HSE06 ΔSCF on r2SCAN+rVV10 geometries predicts that a surface Si atom (bonded to 3 N, and to N of the adsorbate; 0.2 Å above the adsorbate-free surface's top heavy atom) beside intact adsorbed aniline on clean β-Si3N4(10-10) surface (coverage 0.76 per nm²) (remark: its lab check passed, but had no case like this; at best metastable, as a reacted form is lower; a bond of the surface opens) has a core-level Si 2p3/2 binding energy (from the vacuum level of the adsorbate-free surface, calibrated to one measured line) of 108.38 eV and a core-level Si 2p3/2 binding-energy shift (relative to the substrate's own line) of 0.95 eV.
r2SCAN ΔSCF on r2SCAN+rVV10 geometries gives a surface Si atom (bonded to H and 3 Si, and to Cu of the adsorbate; level with the adsorbate-free surface's top heavy atom) beside the adsorbed product of the step Si-H* + Cu(hfac)2 → Si-Cu(hfac)* + Hhfac on Si(100)-(2×1):H with H–Si–Si–H dimers (coverage 0.85 per nm²) (remark: its lab check passed, but had no case like this; the product may have lower forms) a core-level Si 2p3/2 binding energy (from the vacuum level of the adsorbate-free surface, calibrated to one measured line) of 104.20 eV, a core-level Si 2p3/2 binding-energy shift (relative to the substrate's own line) of 0.35 eV, an initial-state part of the Si 2p3/2 shift (relative to the substrate's own line) of 0.14 eV and a final-state (screening) part of the Si 2p3/2 shift (relative to the substrate's own line) of 0.21 eV.